Simulation summary

Task: estimate the PBEsol result for Ag1 Al1 S1 Se1 (P3m1).
Answer: hole mass (harmonic mean over directions) 0.644 m_e, shear modulus (Hill average) 28.27 GPa, Young's modulus (Hill average) 75.81 GPa, elastic constant C11 116.8 GPa and elastic constant C12 51.83 GPa